Calculated properties

formula; symmetry; system; method; result
NbMn2AlC2; P63/mmc; (10-10) surface; DFT (r2SCAN); E_vac − EF 4.22 eV
Cu₂AgPO₄; P1̄, triclinic; -; r2SCAN+rVV10; V/N 11.7 A^3/atom